{"compound": "cubic TiHfSr₂O₆", "space_group": "Fm3̄m, no. 225", "system": "+1.6% (001) biaxial strain", "method": "PBE", "remark": "doubtful", "hole effective mass mh* harmonically averaged over directions [m_0]": 1.288, "ΔE vs. the undeformed cell [meV/atom]": 6.906}
{"compound": "rhombohedral InAlO₃", "space_group": "R3c, no. 161", "system": "-0.8% (0001) biaxial strain", "method": "PBEsol", "hole effective mass mh* harmonically averaged over directions [m_0]": 2.304, "ΔE vs. the undeformed cell [meV/atom]": 2.088, "⟨σ∥⟩ (tension positive) [GPa]": -3.801}
{"compound": "Hf2SnSiO8", "space_group": "Cmm2", "system": "+1.5% biaxial strain in the (010) plane", "method": "mBJ", "hole effective mass mh* harmonically averaged over directions [m_0]": 2.381}
{"compound": "GeSe", "system": "two-dimensional crystal, uniaxial strain εyy = +1.6%, y in-plane and ⊥ shortest lattice vector", "method": "PBE", "remark": "doubtful", "hole effective mass mh* harmonically averaged over directions [m_0]": 1.700}